r2SCAN+rVV10 run on SnCd₃Se₂Te₂ (R3m, No. 160) finished: ΔE_f = -0.48 eV per atom
mBEEF run on La₆Al₂CO (Fm3̄m, No. 225) finished: ΔE_f = -0.92 eV per atom
r2SCAN+D3(BJ) run on Y4O4IBr3 (Cm) finished: ΔE_f = -3.29 eV per atom
RPA@r2SCAN run on Nb-Tl compound Nb₂Tl (I4/mmm, No. 139) finished: ΔE_f = 0.16 eV per atom
HSE06 run on strontium calcium ruthenium nitride Sr₃CaRuN₄ (P1, No. 1) finished: ΔE_f = -0.43 eV per atom
GGA-PBEsol run on Ba5Se4Te (I4/m) finished: ΔE_f = -2.00 eV per atom
SevenNet-l3i5 (machine-learned potential) run on AgLiHgSiTe₄ (I4̄, No. 82) finished: ΔE_f = -0.31 eV per atom
r²SCAN run on K3EuBi2S6 (C2/m) finished: ΔE_f = -1.26 eV per atom